{"compound": "Si5C3", "space_group": "No. 156", "system": "neutral Li in an interstitial position, periodic cell with 32 atoms", "method": "GFN1-xTB (tight binding)", "density of states within about 0.4 eV of the Fermi level [states/eV per atom]": 0.111}
{"compound": "SrMg3Hf2Zr2Sb8", "space_group": "No. 12", "method": "PBEsol", "volume [Å³ per atom]": 26}
{"compound": "Ta4V4GaGe3", "space_group": "No. 10", "method": "PET-OMat-S (machine-learned potential)", "energy of formation [eV per atom]": -0.3}
{"compound": "Au3Sn2Bi", "space_group": "P21/m", "method": "PBEsol", "volume [Å³ per atom]": 23}
{"compound": "Na4AgI5", "space_group": "No. 166", "system": "neutral I-site vacancy (site 2 of 3), 30-atom cell, chemical potentials of the pure elements", "method": "PBEsol", "defect formation energy [eV]": 3.6}
{"compound": "Pt2ZnGa2", "space_group": "No. 164", "system": "Ag-for-Zn substitution, 1/6 substitution", "method": "PBEsol", "density of states within about 0.4 eV of the Fermi level [states/eV per atom]": 0.323}
{"compound": "Li4Sr3Si2N6", "space_group": "No. 12", "system": "neutral Sr-site vacancy (16-fold site), 45-atom cell, chemical potentials of the pure elements", "method": "r2SCAN", "defect formation energy [eV]": 4.1}
{"compound": "SrAu2Ga", "space_group": "No. 194", "system": "Pt-for-Au substitution, 1/16 substitution", "method": "r²SCAN+SOC", "density of states within about 0.4 eV of the Fermi level [states/eV per atom]": 0.407}
{"compound": "Sc2CdS4 thiospinel", "method": "r2SCAN", "volume [Å³ per atom]": 22}
{"compound": "MgCdHg2Se4", "space_group": "I-42m", "system": "Ga substituting for Cd, 1 in 4", "method": "r2SCAN", "lattice constant a [Å]": 6.114, "lattice constant c [Å]": 12.18, "mean distance from the doped site to its 4 nearest neighbours [Å]": 2.467, "change in volume per atom [%]": -0.194}
{"compound": "Mo3S5Te", "system": "Se-for-S substitution (site 3 of 5) in a sheet, 1/15 substitution", "method": "r2SCAN", "remark": "doubtful", "electron affinity [eV]": 3.9}
{"compound": "LiBa2PtO6", "space_group": "Fm-3m", "method": "optB88-vdW", "density of states within about 0.4 eV of the Fermi level [states/eV per atom]": 0.724}
{"compound": "SrAl2Ge2O8", "space_group": "No. 147", "system": "S-for-O substitution (2-fold site), 1/24 substitution", "method": "r2SCAN", "lattice constant a [Å]": 5.327, "lattice constant c [Å]": 7.846, "mean distance from the doped site to its 2 nearest neighbours [Å]": 2.169, "change in volume per atom [%]": 1.056}
{"compound": "(1 0 1) Zr5RuCo4 surface", "space_group": "No. 123", "system": "d_slab = 9.3 Å", "method": "HSE06", "density of states within about 0.2 eV of the Fermi level [states/eV per atom]": 0.478, "spin polarisation near the Fermi level [%]": 17.15, "largest spin moment on one atom [μB]": 1.812}
{"compound": "plutonium ditelluride (PuTe2)", "space_group": "No. 129", "system": "neutral Te-site vacancy (8-fold site), Te-rich limit, 24-atom supercell", "method": "HSE06", "remark": "doubtful: it includes the strain energy of another functional's geometry", "defect formation energy [eV]": 0.3}
{"compound": "α-TiAu", "system": "Zn-for-Ti substitution, 1/16 substitution", "method": "r²SCAN+rVV10", "substitution energy [eV]": 1.1}
{"compound": "BaCuBiSe3", "space_group": "P-1", "system": "Cd substituting for Cu, 1 in 6", "method": "HSE06", "theoretical widest gap near the Fermi level [eV]": 1.401, "theoretical gap between filled and empty levels [eV]": 0.000}
{"compound": "PbGe3", "space_group": "P-4m2", "system": "neutral Pb interstitial, 32-atom cell", "method": "LAK", "remark": "doubtful: the cells may differ in a second way, such as a distortion that only some of them made, so their differences needn't come from the stated change", "density of states within about 0.4 eV of the Fermi level [states/eV per atom]": 0.336}
{"compound": "(0 1 0) La5RuSn2 surface", "space_group": "No. 55", "system": "d_slab = 12.5 Å", "method": "HSE06", "theoretical band gap [eV]": 0.0}
{"compound": "Ba2NiGe", "space_group": "No. 160", "method": "PET-OMat-S (machine-learned potential)", "energy of formation [eV per atom]": -0.4}
{"compound": "InSn3Bi", "space_group": "P21/m", "system": "(100) surface, 7.7 Å film", "method": "HSE06", "theoretical band gap [eV]": 0.0}
{"compound": "Mg3ZrCu8", "space_group": "No. 156", "system": "Fe-for-Cu substitution (site 1 of 4), 1/24 substitution", "method": "r2SCAN", "lattice constant a [Å]": 4.958, "lattice constant c [Å]": 8.016, "mean distance from the doped site to its 6 nearest neighbours [Å]": 2.476, "change in volume per atom [%]": 0.352}
{"compound": "Mn2RhSe4", "space_group": "No. 1", "system": "neutral H in an interstitial position, 35-atom cell, chemical potentials of the pure elements", "method": "r2SCAN", "defect formation energy [eV]": 0.8}
{"compound": "kesterite Cu2ZnSnSe4", "space_group": "I-4", "system": "Sb substituting for Cu (site 1 of 2), 1 in 8", "method": "r2SCAN", "remark": "doubtful", "substitution energy [eV]": 2.8}